Calculations on Cr on Y's site in YAG (Y3Al5O12) (Ia-3d) with HSE06 yield a shortest Cr–O separation, defect charge -1 of 2.19 angstrom and a chromium displacement from the lattice site in the -1 charge state of 0.01 angstrom.
Calculations on a substitutional Cr impurity at the Pb site (Cr_Pb) in Pb2ZrTiO6 (#160) (on the 3a site with 9 O neighbours at a mean 2.77 Å) with HSE06 yield a shortest Cr–O separation, defect charge +3 of 1.52 angstrom, a chromium displacement from the lattice site in the +3 charge state of 1.04 angstrom, a shortest Cr–O separation, defect charge +1 of 1.85 angstrom, a chromium displacement from the lattice site in the +1 charge state of 0.87 angstrom, a shortest Cr–O separation, defect charge 0 of 1.99 angstrom and a chromium displacement from the lattice site in the 0 charge state of 1.30 angstrom.